r²SCAN+rVV10 with spin–orbit coupling predicts that iron interstitial embedded in the layer of an unsupported 2H-MoTe<sub>2</sub> monolayer (remark: such values missed their lab check) has a trap level E<sub>t</sub> − E<sub>v</sub> (+2/+1) of -0.64 eV, a trap depth E<sub>c</sub> − E<sub>t</sub> (+2/+1) of 1.68 eV, an absolute (+2/+1) transition level (vacuum level = 0) of -5.59 eV, a trap level E<sub>t</sub> − E<sub>v</sub> (+1/0) of 0.27 eV, a trap depth E<sub>c</sub> − E<sub>t</sub> (+1/0) of 0.77 eV and an absolute (+1/0) transition level (vacuum level = 0) of -4.68 eV. dielectric-dependent range-separated hybrid r²SCAN gives S_Se substitutional impurity in unsupported 2D penta-PdSe<sub>2</sub> (remark: such values missed their lab check) a trap level E<sub>t</sub> − E<sub>v</sub> (0/−1) of 2.94 eV, a trap depth E<sub>c</sub> − E<sub>t</sub> (0/−1) of -0.14 eV and an absolute (0/-1) transition level (vacuum level = 0) of -3.36 eV. DD-RSH-CAM predicts that Pd incorporated on the Si sublattice in β-SiC (remark: less sure for a partly filled d or f shell) has a trap level E<sub>t</sub> − E<sub>v</sub> (+2/+1) of 0.64 eV, a trap depth E<sub>c</sub> − E<sub>t</sub> (+2/+1) of 1.80 eV, a trap level E<sub>t</sub> − E<sub>v</sub> (+1/0) of 1.15 eV, a trap depth E<sub>c</sub> − E<sub>t</sub> (+1/0) of 1.30 eV, a trap level E<sub>t</sub> − E<sub>v</sub> (0/−1) of 1.68 eV and a trap depth E<sub>c</sub> − E<sub>t</sub> (0/−1) of 0.76 eV. dielectric-dependent range-separated hybrid r²SCAN gives an adatom of Pt on free-standing monolayer 2H-MoS2 (remark: such values missed their lab check) a trap level E<sub>t</sub> − E<sub>v</sub> (+1/0) of 0.27 eV, a trap depth E<sub>c</sub> − E<sub>t</sub> (+1/0) of 2.48 eV and an absolute (+1/0) transition level (vacuum level = 0) of -6.39 eV. G0W0@r²SCAN + r²SCAN relaxation energies gives Ca incorporated on the Si sublattice in GeSi<sub>3</sub> (P-4m2) (an ordered alloy, on the 2g site with 2 Si + 2 Ge neighbours at a mean 2.38 Å) (remark: a charge may not be stable; not converged with the cell's size; not checked against measurements) a trap level E<sub>t</sub> − E<sub>v</sub> (−1/−2) of 0.92 eV. HSE06 gives Li incorporated on the Si sublattice in sinoite (Si<sub>2</sub>ON<sub>2</sub>) (remark: the host's gap may be too narrow) a trap level E<sub>t</sub> − E<sub>v</sub> (−2/−3) of 2.89 eV and a trap depth E<sub>c</sub> − E<sub>t</sub> (−2/−3) of 3.71 eV. DD-RSH-CAM + a hydrogenic model with r²SCAN's band mass gives Si incorporated on the Sb sublattice in α-Sb<sub>2</sub>Te<sub>3</sub> (remark: an unsure finite-size correction; spin-orbit coupling matters here, and is left out; this method missed its lab check) a trap level E<sub>t</sub> − E<sub>v</sub> (0/−1) of 0.00 eV and a trap depth E<sub>c</sub> − E<sub>t</sub> (0/−1) of 0.28 eV. r²SCAN+rVV10 gives Br replacing one P atom in isolated phosphorene (remark: such values missed their lab check) a trap level E<sub>t</sub> − E<sub>v</sub> (0/−1) of 1.23 eV, a trap depth E<sub>c</sub> − E<sub>t</sub> (0/−1) of -0.20 eV and an absolute (0/-1) transition level (vacuum level = 0) of -3.97 eV.